Simulation summary

1. V3C (Cmcm, No. 63): PET-MAD-S 1.6 (machine-learned potential) lowest optical phonon at the zone centre (negative if imaginary) 174.5 cm⁻¹